When SiGe (P3m1, trigonal) is calculated with DFT-r2SCAN, the formation energy is 0.02 eV per atom.
We ran DFT-PBEsol on zirconium nitride fluoride (ZrNF) (F$\bar{4}$3m, cubic) and found that its volume is 11.3 Å³ per atom.